1. amorphous In-Zn oxide (In:Zn = 1:1), O atom (bonded to 3 In; 2.10 Å from the defect) at an O vacancy (charge +2; the missing O was bonded to 3 In and 1 Zn; nearest metals In at 2.1 Å, Zn at 2.5 Å, In at 2.6 Å, In at 2.6 Å and In at 3.5 Å): r2SCAN meta-GGA (remark: not checked against measurements; a learned potential made the glass; includes a lasting rearrangement of the glass; without the cell's charged background, about 0.2 eV higher per unit of positive charge; with the core hole its sign may differ) initial-state O 1s core-level shift (CLS) from the mean O binding energy in the defect-free film -0.55 eV, initial-state O 1s core-level binding energy shift relative to the same atom in the defect-free structure -0.30 eV